Simulation summary

1. Al(CH3)2* + MoO2Cl2* → Al(CH3)2Cl* + MoO2Cl* on Mo(321): RPBE//rev-vdW-DF2 (remark: this method puts whole depositions too far uphill) reaction energy (each species adsorbed separately) 0.22 eV
2. reaction CH2CHCO* + O* → CH2CCO* + OH* on the Rh(111) surface: r2SCAN+rVV10//rev-vdW-DF2 (remark: not checked against measurements; the slab's lower magnetic state isn't used) reaction energy (each species adsorbed separately) 0.56 eV
3. reaction Ir(C2H5)(CO)3* + H* → Ir(CO)3* + C2H6* on the Ir(111) surface: RPBE//rev-vdW-DF2 (remark: this method puts whole depositions too far uphill; a ligand is bound by another atom than usual) reaction energy (each species adsorbed separately) -0.54 eV
4. dissociation of adsorbed CH3N into CH3* and N* on Si-terminated Mo5Si3(110): rev-vdW-DF2 (remark: not checked against measurements) reaction energy (each species adsorbed separately) 0.18 eV